r²SCAN molecular dynamics predicts that the recoil ejection of CuO from the surface of (111) surface of copper, initially bare, with 4.6 oxygen atoms added per square nanometer (kick along the outward normal to the group CuO as a whole with ligands that it shared with its neighbours, which has 9 Cu-Cu and 2 O-Cu bonds to the surface and whose Cu lies 1.10 Å below the highest atom, 0.66 nm² cell at 0 K) (remark: not checked against measurements) has an outward E_kin of CuO after escape (estimate for 7.869 eV recoil) of 0.07 eV, an outward E_kin of CuO after escape (estimate for 8.116 eV recoil) of 0.40 eV, an outward E_kin of CuO after escape (estimate for 8.633 eV recoil) of 0.71 eV and an outward E_kin of CuO after escape (estimate for 9.21 eV recoil) of 1.07 eV.